First-principles data

compound, system, method, result
fifth intermediate in the aqueous cleavage of the Ge-O bond of Ge(OH)F2-OGe(OH)3 (a cluster model of GeO2) by HF2⁻, "3 further explicit waters, etchant at 1 mol/L, associative path; at this point: adduct", B3LYP-D4/C-PCM, d(Ge–O) for the bond to the leaving group 2.007 angstrom
third transition state in the aqueous cleavage of the Ge-O bond of Ge(OH)-OGeOH (a cluster model of GeO) by acid hydrolysis with H3O⁺, "3 further explicit waters, etchant at 1 mol/L, associative path; at this point: Ge-O forms", B3LYP-D4/C-PCM, d(Ge–O) for the bond to the leaving group 2.037 angstrom; magnitude of the imaginary vibrational frequency 44 cm⁻¹; bond-forming Ge–O distance 3.081 angstrom; entering group–reaction centre–leaving group angle 154 degrees
the first intermediate in the aqueous cleavage of the Ge-O bond of Ge(OH)F2-OSiH3 (a cluster model of SiGe's oxide) by H3PO4, "3 further explicit waters, etchant at 1 mol/L, associative path; at this point: adduct", B3LYP-D4/C-PCM, d(Ge–O) for the bond to the leaving group 1.767 angstrom
the first intermediate in the aqueous cleavage of the Ge-O bond of Ge(OH)3-OSiH3 (a cluster model of SiGe's oxide) by HF, "6 further explicit waters, etchant at 1 mol/L, associative path; at this point: adduct", B3LYP-D4/C-PCM, d(Ge–O) for the bond to the leaving group 1.870 angstrom; new-bond length d(Ge–F) 1.906 angstrom; bond angle between the newly attached and departing groups 180 degrees